With HISS, we obtain for P_Hf in baddeleyite-type HfO2 (total magnetic moment 0 μB for q = +1 and 1 μB for q = 0, metastable configuration at q = +1) (remark: one charge is never the lowest (negative U); from an extrapolated curve; such values missed their lab check) an E(q = 0, R_eq of q = +1) − E(q = 0, R_eq of q = 0) of 4.01 eV. With HISS, we obtain for interstitial F next to interstitial H in α-quartz SiO2 in P3221 (net spin 1 μB at charge +1 and 0 μB at charge 0, in a metastable form at charge 0) (remark: from an extrapolated curve; such values missed their lab check) an E(q = +1, R_eq of q = 0) − E(q = +1, R_eq of q = +1) of 1.83 eV and a Huang-Rhys parameter for charge state +1, from the relaxed geometry of charge state 0 of 33.